{"compound": "SnMnF₆", "space_group": "R3̄", "method": "r2SCAN+U", "net spin moment [Bohr magnetons per atom]": 0.00}
{"compound": "Co₆LiGe₆", "space_group": "P6/mmm", "method": "r²SCAN", "net spin moment [Bohr magnetons per atom]": 0.10}
{"compound": "RuYO₄", "space_group": "P2₁/c", "method": "r²SCAN", "net spin moment [Bohr magnetons per atom]": 0.00}
{"compound": "Ta2MnAl3", "space_group": "R-3m", "method": "r²SCAN", "net spin moment [Bohr magnetons per atom]": 0.00}
{"compound": "ScV2Al4", "space_group": "I4/mmm", "method": "r²SCAN", "net spin moment [Bohr magnetons per atom]": 0.00}
{"compound": "MgSrBaTeO₆", "space_group": "P4/nmm", "method": "HSE06", "net spin moment [Bohr magnetons per atom]": 0.00}
{"compound": "RuMn₃Ho₄Si₄", "space_group": "Pm", "method": "r²SCAN", "remark": "4f moments left out", "net spin moment [Bohr magnetons per atom]": 0.00}
{"compound": "Al₂Mg₂Se₄S", "space_group": "P3̄m1", "method": "vdW-DF3-opt2", "net spin moment [Bohr magnetons per atom]": 0.00}
{"compound": "GaIrBa₂", "space_group": "R3m", "method": "r2SCAN+rVV10", "remark": "the magnetic order is undecided", "net spin moment [Bohr magnetons per atom]": 0.10}
{"compound": "AsTeS3", "space_group": "P21/m", "method": "r2SCAN+rVV10", "net spin moment [Bohr magnetons per atom]": 0.00}
{"compound": "Hg₂CsBr₅", "space_group": "P2₁/m", "method": "r2SCAN+rVV10", "net spin moment [Bohr magnetons per atom]": 0.00}
{"compound": "In₃Pd₄Ca₂", "space_group": "Cmce", "method": "r²SCAN", "net spin moment [Bohr magnetons per atom]": 0.00}
{"compound": "Re₂N", "space_group": "P6₃/mmc", "method": "r²SCAN", "net spin moment [Bohr magnetons per atom]": 0.00}
{"compound": "Cu₂CaSi₂", "space_group": "I4/mmm", "method": "r²SCAN", "net spin moment [Bohr magnetons per atom]": 0.00}
{"compound": "IrGaSr₂O₆", "space_group": "C2/m", "method": "r²SCAN", "remark": "the magnetic order is undecided", "net spin moment [Bohr magnetons per atom]": 0.00}
{"compound": "NaTmGeO4", "space_group": "Pnma", "method": "r²SCAN", "remark": "4f moments left out", "net spin moment [Bohr magnetons per atom]": 0.00}
{"compound": "Ir₃Pu₄Li", "space_group": "I4/mcm", "method": "r²SCAN", "remark": "the magnetic order is undecided", "net spin moment [Bohr magnetons per atom]": 0.00}
{"compound": "ordered Cd₀.₇₅Zn₀.₂₅Se", "space_group": "P4̄3m", "method": "r2SCAN+rVV10", "net spin moment [Bohr magnetons per atom]": 0.00}
{"compound": "Ba4Nb3O10", "space_group": "I4/mmm", "method": "r²SCAN", "net spin moment [Bohr magnetons per atom]": 0.00}
{"compound": "Ag2Au3Zn3", "space_group": "Immm", "method": "r²SCAN", "net spin moment [Bohr magnetons per atom]": 0.00}
{"compound": "Cd₂Ho", "space_group": "P6/mmm", "method": "r²SCAN", "remark": "4f moments left out", "net spin moment [Bohr magnetons per atom]": 0.00}
{"compound": "Sr2Co(BO3)2", "space_group": "C2/m", "method": "r²SCAN", "net spin moment [Bohr magnetons per atom]": 0.00}
{"compound": "Ga2Ge4O10(O2)", "space_group": "P-1", "method": "r2SCAN+rVV10", "net spin moment [Bohr magnetons per atom]": 0.00}
{"compound": "beta-BaZrP₂O₈", "method": "r²SCAN", "net spin moment [Bohr magnetons per atom]": 0.00}
{"compound": "rutile ZnF₂", "space_group": "P4₂/mnm", "method": "r²SCAN", "net spin moment [Bohr magnetons per atom]": 0.00}
{"compound": "cubic CaZrF6", "space_group": "Fm-3m", "method": "r²SCAN", "net spin moment [Bohr magnetons per atom]": 0.00}
{"compound": "SnLa₂CaO₆", "space_group": "R3̄", "method": "r2SCANh", "net spin moment [Bohr magnetons per atom]": 0.00}
{"compound": "TlThF5", "space_group": "P21/c", "method": "r²SCAN", "net spin moment [Bohr magnetons per atom]": 0.00}
{"compound": "InSm₂Te", "space_group": "P4/mmm", "method": "r²SCAN", "remark": "4f moments left out", "net spin moment [Bohr magnetons per atom]": 0.00}
{"compound": "AlAgLi₂", "space_group": "F4̄3m", "method": "r²SCAN", "net spin moment [Bohr magnetons per atom]": 0.00}
{"compound": "spinel Ti₂CuS₄", "method": "r²SCAN", "net spin moment [Bohr magnetons per atom]": 0.11}
{"compound": "Co₂Er₃Ge₄", "space_group": "C2/m", "method": "r²SCAN", "remark": "4f moments left out", "net spin moment [Bohr magnetons per atom]": 0.00}